* bare (0001) face of beta-Si3N4, C atom (in C12H9Co2O6; bonded to 3 H and C; one of 3 alike) of reacted dicobalt hexacarbonyl tert-butylacetylene (split into C12H9Co2O6 (on N and Si) and H (on N)), at a coverage of 0.67/nm²: r²SCAN+rVV10 (remark: the surface is metastable, as it has a lower form; other products may be lower) C-H bond distance 1.09 Å, d(C–C) 1.54 Å, vertical distance above the highest heavy atom of the adsorbate-free surface 3.5 Å
* α-cristobalite SiO2(101) with 4.9 single silanols per nm², C atom (in C10H10O3Sc; bonded to H, O and 2 C; one of 2 alike) of the adsorbed product of the step O-Sc(C5H5)2* + O3 → O-Sc(C5H5)(C5H5O3)* (earlier: ScCp3 binds at O-H and loses Cp as CpH), coverage 0.61 per nm²: r²SCAN+rVV10 (remark: the product may have lower forms) C-H bond distance 1.09 Å, C-O bond distance 1.45 Å, d_min(C–C) 1.52 Å, d_max(C–C) 1.55 Å, vertical distance above the highest heavy atom of the adsorbate-free surface 1.2 Å
* bare monoclinic HfO2(-111), C atom (bonded to H, N and 2 C; one of 2 alike) of intact adsorbed SiH3(NiPr2), coverage 0.76 per nm²: r²SCAN+rVV10 (remark: at best metastable, as a reacted form is lower) C-H bond distance 1.09 Å, C-N bond distance 1.50 Å, d_min(C–C) 1.53 Å, d_max(C–C) 1.54 Å, vertical distance above the highest heavy atom of the adsorbate-free surface 2.2 Å
* hydroxylated α-Al2O3(0001) surface with 15.3 bridging OH groups per nm², C atom (in a molecule with no bond to the surface; bonded to 2 H, C and S) of intact adsorbed HexSH, at a coverage of 0.73/nm²: r²SCAN+rVV10 C-H bond distance 1.09 Å, d(C–C) 1.53 Å, C-S bond distance 1.83 Å, vertical distance above the highest heavy atom of the adsorbate-free surface 3.2 Å